Computed values

Q: What does DFT-HSE06 give for 3C-AlN (-0.5% uniaxial strain along [111])?
A: The theoretical energy band gap is 4.61 eV.
When unstrained AlN (zincblende, F-43m) is measured, the band gap is 5.4 eV (indirect).

Q: What does PET-OMAD-S+D3(BJ) (machine-learned potential) give for tetragonal Ga$_{2}$PSb in I$\bar{4}$2d?
A: The formation energy per atom is -0.20 eV atom⁻¹.

Task: estimate the DFT-HSE06 result for cubic Ir$_{2}$AlGa in Fm$\bar{3}$m (on the lattice of Ir2ZnGa).
Answer: DOS near E$_{F}$ (about ±0.2 eV) 0.181 states/eV per atom and mean carrier speed at the Fermi energy 5.770 10⁵ m/s

Task: estimate the DFT-PBEsol result for chalcostibite CuSbS2 in Pnma (-2.4% uniaxial strain along [010]).
Answer: frequency of the lowest Γ-point optical mode (negative values denote imaginary frequencies) 32.05 cm-1

Task: estimate the DFT-r2SCAN result for orthorhombic In$_{3}$GaP$_{3}$As in Amm2.
Answer: V/N 25.0 Å³ per atom

Q: What does r2SCAN+D3(BJ)-ATM give for triclinic MgBi$_{4}$O$_{8}$ in P$\bar{1}$?
A: The theoretical minimum direct energy gap is 1.210 eV.

Q: What does DFT-PBEsol give for Y3PS2 in P-3m1?
A: The DOS near E$_{F}$ (about ±0.2 eV) is 0.361 states/eV per atom, the Hill-averaged shear modulus G$_{H}$ is 58.25 GPa, the VRH Young's modulus is 145.9 GPa, the c$_{11}$ is 172.5 GPa, the c$_{12}$ is 50.72 GPa and the c$_{13}$ is 72.84 GPa.

Task: estimate the DFT-PBEsol result for Pb2Sn2SeTe3 in R3m (-0.5% biaxial strain in the (0001) plane).
Answer: V/N 30.8 Å³ per atom